DFT results

CaMg2Sb2 (#164), carriers: electrons
functional: full matrix elements in PBEsol, on HSE06's bands
μ_e from full e–ph matrix elements: 160 cm²/(V s)

Rb3TlF6 (#14)
functional: r²SCAN
E_f: -2.65 eV per atom

ZrCl2F (#63)
functional: r2SCAN+rVV10
ρ_calc: 3.25 g/cm³
formation energy with respect to competing phases: 162 meV atom⁻¹
E_coh per atom: 4.90 eV per atom
density of states at the Fermi level: 0.13 per eV per atom

BaBiO2Br (#107)
functional: r²SCAN
calculated bandgap: 2.27 eV

BaPt2Sb2 (#129)
functional: r²SCAN
ρ_calc: 10.52 g/cm³
formation energy with respect to competing phases: -26 meV atom⁻¹
E_coh per atom: 4.59 eV per atom
density of states at the Fermi level: 0.55 per eV per atom

Hg2WO4 (#15)
functional: r2SCAN+rVV10
wavenumber of the lowest optical phonon at the Γ point: 44 cm-1
highest phonon frequency at Γ with the non-analytical term correction: 919 cm-1
smallest eigenvalue of the total (electronic + ionic) static dielectric tensor: 13.17

Na2(NO3)Br (#62)
functional: HSE
calculated bandgap: 4.36 eV

SnSO4 (#62)
functional: HSE
calculated bandgap: 5.46 eV

rock-salt SnSb (#225)
functional: vdW-DF-cx
magnetization M: 0.00 μB/atom

Cs2Si2Se5 (#15)
functional: HSE
calculated bandgap: 2.98 eV

ZrV2H3 (#160)
functional: r²SCAN
V/N: 9.5 Å³ per atom

LuPt2 (#227)
functional: r²SCAN
ρ_calc: 17.28 g/cm³
formation energy with respect to competing phases: 78 meV atom⁻¹
E_coh per atom: 6.37 eV per atom
density of states at the Fermi level: 0.64 per eV per atom